Computed values

InAsSSe2 (P3m1) | rev-vdW-DF2 | formation energy from the elements: -0.34 eV per atom
Mg2CoCd3 (R-3m) | HSE06 (remark: doubtful: it includes the strain energy of another functional's geometry) | formation energy from the elements: -0.01 eV per atom
LaAuSbBi (Pmm2) | MACE-MPA-0 (machine-learned potential) | V/N: 27.6 Å³ per atom
BaNiRuGe2 (I-4m2) | AM05 (remark: doubtful: it includes the strain energy of another functional's geometry) | formation energy from the elements: -0.45 eV per atom
ScTiAu2 (Pmm2), 1 + 1 superlattice | r2SCAN | net magnetization: 0.40 μB per atom
Ti6MoFe (Pm-3) | WC | calculated band gap: 0.00 eV
ordered Mo0.5W0.5IrCo2 (Cm), superlattice period 2 + 2 | r2SCAN | net magnetization: 0.46 μB per atom
Ti6CN2 (P-31m) | HSE06 | calculated band gap: 0.00 eV
Sr2CeZrN4 (P2/c), superlattice period 2 + 2 | HSE06 | orientationally averaged effective hole mass (harmonic average): 0.727 m_e
Ca2MgH6 (P-3m1) | LMBJ | orientationally averaged effective hole mass (harmonic average): 0.594 m_e
Fe2CuCo2NiCdGa (P-4m2), 2 + 2 superlattice | PBEsol | net magnetization: 1.00 μB per atom
Sc2NiRuGa2 (Pmma), superlattice period 1 + 1 | HSE06 | average DOS within approximately ±0.4 eV of the Fermi level: 0.496 states/eV per atom
LaFeO3 (Pm-3m) | WC | average DOS within approximately ±0.4 eV of the Fermi level: 0.524 states/eV per atom | spin polarisation near the Fermi level: -66.03 % | max. atomic spin moment ms: 2.335 μB; vs experiment: LaFeO3 (Pnma): ordered moment 4.6 μB (for Fe)
CuHg2GaS4 (I-42m) | r2SCAN | V/N: 22.1 Å³ per atom
NaCaSb (F-43m) | WC | V/N: 32.5 Å³ per atom
Zr3Ta3Al2 (R32) | HSE06 | average DOS within approximately ±0.4 eV of the Fermi level: 0.905 states/eV per atom
Hf2RhAu3 (P4mm) | PBEsol | average DOS within approximately ±0.4 eV of the Fermi level: 0.442 states/eV per atom
CaPd2GeSi (I4mm) | rMS-RPBEl | average DOS within approximately ±0.4 eV of the Fermi level: 0.502 states/eV per atom
Mn4FeCoGe2 (P-4m2), superlattice period 2 + 2 | optB86b-vdW (remark: doubtful) | average DOS within approximately ±0.4 eV of the Fermi level: 0.718 states/eV per atom | max. atomic spin moment ms: 2.616 μB
Ti2CrWMn2 (P4mm), superlattice period 1 + 1 | optB86b-vdW | average DOS within approximately ±0.4 eV of the Fermi level: 0.620 states/eV per atom
PtSiGe (P4/nmm), superlattice period 1 + 1 | PET-OMAD-S (machine-learned potential) | V/N: 16.9 Å³ per atom
Hg4SrBiAs (R-3m), superlattice period 2 + 2 | PBEsol | average DOS within approximately ±0.4 eV of the Fermi level: 0.335 states/eV per atom
CuC2N3 (Cmcm) | EV93 | calculated band gap: 2.72 eV
TiNbC (P-3m1), 2 + 2 superlattice | MACE-MPA-0 (machine-learned potential) | formation energy from the elements: -0.60 eV per atom
Ti6AgAu (Pm-3), 1 + 1 superlattice | WC | average DOS within approximately ±0.4 eV of the Fermi level: 1.210 states/eV per atom
Ba2Ca2SeSTe2 (P-1), 2 + 2 superlattice | PBEsol | formation energy from the elements: -1.87 eV per atom
La2NiCuAs2 (P-6m2) | HSE06 | compression modulus: 95 GPa
Ti4InPb (C2/m), superlattice period 2 + 2 | PET-OMat-S (machine-learned potential) | shear modulus (VRH average): 36.78 GPa | VRH-averaged elastic modulus E: 98.03 GPa | ν (Hill average): 0.333 | isotropic aggregate VP: 4.431 km s⁻¹ | S-wave velocity of the polycrystalline material: 2.219 km s⁻¹ | Debye characteristic temperature from elastic data: 277.6 K
TiCrMo2C2N2 (P3m1), superlattice period 1 + 1 | r2SCAN-L | calculated band gap: 0.00 eV
TiWRu6Al4 (Pmmm), superlattice period 1 + 1 | optB88-vdW (remark: doubtful: it includes the strain energy of another functional's geometry) | formation energy from the elements: -0.62 eV per atom
Y2NiRh (Pmma), 1 + 1 superlattice | PBEsol | average DOS within approximately ±0.4 eV of the Fermi level: 0.534 states/eV per atom | shear modulus (VRH average): 30.79 GPa | VRH-averaged elastic modulus E: 83.09 GPa | ν (Hill average): 0.349 | isotropic aggregate VP: 4.450 km s⁻¹ | S-wave velocity of the polycrystalline material: 2.143 km s⁻¹
TaTiCo2Pt2Al2 (P2/m), 2 + 2 superlattice | MACE-MPA-0 (machine-learned potential) | V/N: 14.1 Å³ per atom